First-principles data

Within revPBE, the (111) face of LaIn₃ [Pm3̄m] (5.4 Å thick film) (remark: doubtful: it includes the strain energy of another functional's geometry) is found to have a specific surface energy of 0.64 J m-2.